Simulation summary

| compound | space group | case | method | min. Co-Co distance at max. stress (neighbors defined at zero strain) [angstrom] | length of the longest original Co–Co bond at the stress maximum [angstrom] |
|---|---|---|---|---|---|
| cobalt | Fm3̄m | sheared along [11̄0] on (111), cell otherwise free to relax | PBEsol | 2.38 | 2.61 |